(0001) LaF$_3$, ligand transfer F* + BF2Cl → Cl* + BF3, which hands Cl to a top La atom (originally bonded to 9 F), 1.33 nm² cell; r²SCAN+rVV10; Cl-La separation at the saddle point (bond formed in the reaction): 3.10 Å; B-F separation at the saddle point (bond formed in the reaction): 1.33 Å; boron-chlorine distance in the transition-state geometry, for the bond that breaks: 2.29 Å; lower bound on the magnitude of the transition-state imaginary frequency: 26 cm-1